{"formula": "tetragonal CaIn2Bi", "sg": "P4/nmm, tetragonal", "xc": "r²SCAN+rVV10", "mass density [g cm⁻³]": 6.66, "energy relative to competing phases [meV/atom]": 92, "energy of cohesion [eV per atom]": 2.92, "electronic DOS g(EF) [per eV per atom]": 0.38}
{"formula": "rhombohedral Zr2TaC", "sg": "R-3m, rhombohedral", "xc": "DFT (r2SCAN)", "mass density [g cm⁻³]": 8.99, "energy relative to competing phases [meV/atom]": 208, "energy of cohesion [eV per atom]": 7.09, "electronic DOS g(EF) [per eV per atom]": 0.82}
{"formula": "Bi4O7", "sg": "P-1", "xc": "DFT (r2SCAN)", "mass density [g cm⁻³]": 9.15, "energy relative to competing phases [meV/atom]": -13, "energy of cohesion [eV per atom]": 3.83}
{"formula": "tetragonal Ta2ReB2", "sg": "P4/mbm, tetragonal", "xc": "DFT (r2SCAN)", "mass density [g cm⁻³]": 15.89, "energy relative to competing phases [meV/atom]": -37, "energy of cohesion [eV per atom]": 7.94, "electronic DOS g(EF) [per eV per atom]": 0.30}
{"formula": "orthorhombic Zr3ZnB", "sg": "Cmcm, orthorhombic", "xc": "DFT (r2SCAN)", "mass density [g cm⁻³]": 6.27, "energy relative to competing phases [meV/atom]": 77, "energy of cohesion [eV per atom]": 5.31, "electronic DOS g(EF) [per eV per atom]": 0.66}
{"formula": "V2Ru3Si", "sg": "Cmmm", "xc": "DFT (r2SCAN)", "mass density [g cm⁻³]": 9.20, "energy relative to competing phases [meV/atom]": 23, "energy of cohesion [eV per atom]": 6.00, "electronic DOS g(EF) [per eV per atom]": 0.53}
{"formula": "β-CdP2", "xc": "r²SCAN+rVV10", "mass density [g cm⁻³]": 4.19, "energy relative to competing phases [meV/atom]": -30, "energy of cohesion [eV per atom]": 2.99, "measured": "CdP2 (tetragonal): density 4.19 g/cm³"}
{"formula": "monoclinic Sb3AsTe6", "sg": "P2_1/m, monoclinic", "xc": "r²SCAN+D4", "mass density [g cm⁻³]": 5.90, "energy relative to competing phases [meV/atom]": 39}
{"formula": "HgGaSbTe", "sg": "R3m", "xc": "DFT (r2SCAN)", "mass density [g cm⁻³]": 6.76, "energy relative to competing phases [meV/atom]": 12, "energy of cohesion [eV per atom]": 2.24}
{"formula": "orthorhombic HgCrO4", "sg": "Cmcm, orthorhombic", "xc": "DFT (r2SCAN)", "mass density [g cm⁻³]": 5.84, "energy relative to competing phases [meV/atom]": -19, "energy of cohesion [eV per atom]": 3.85, "measured": "HgCrO4 (monoclinic): density 6.06 g/cm³ (298 K)"}
{"formula": "Mn3FeGe2", "sg": "Amm2", "xc": "DFT (r2SCAN)", "mass density [g cm⁻³]": 7.30, "energy relative to competing phases [meV/atom]": 81, "energy of cohesion [eV per atom]": 3.77, "electronic DOS g(EF) [per eV per atom]": 0.43}
{"formula": "orthorhombic Ba2Ag3Ga", "sg": "Imm2, orthorhombic", "xc": "r²SCAN+rVV10", "mass density [g cm⁻³]": 6.39, "energy relative to competing phases [meV/atom]": 51, "energy of cohesion [eV per atom]": 3.12, "electronic DOS g(EF) [per eV per atom]": 0.64}
{"formula": "rhombohedral Mn4Fe3Al", "sg": "R-3m, rhombohedral", "xc": "DFT (r2SCAN)", "mass density [g cm⁻³]": 6.76, "energy relative to competing phases [meV/atom]": 147, "energy of cohesion [eV per atom]": 3.76, "electronic DOS g(EF) [per eV per atom]": 0.73}
{"formula": "trigonal Ba6PdPt", "sg": "P-31c, trigonal", "xc": "DFT (r2SCAN)", "mass density [g cm⁻³]": 4.66, "energy relative to competing phases [meV/atom]": 21, "energy of cohesion [eV per atom]": 3.19, "electronic DOS g(EF) [per eV per atom]": 0.74}
{"formula": "cubic Ca3ZnO", "sg": "Pm-3m, cubic", "xc": "DFT (r2SCAN)", "mass density [g cm⁻³]": 3.04, "energy relative to competing phases [meV/atom]": 54, "energy of cohesion [eV per atom]": 3.45, "electronic DOS g(EF) [per eV per atom]": 0.52}
{"formula": "rhombohedral CaBi2Te4", "sg": "R-3m, rhombohedral", "xc": "DFT (r2SCAN)", "mass density [g cm⁻³]": 6.44, "energy relative to competing phases [meV/atom]": 23, "energy of cohesion [eV per atom]": 2.97}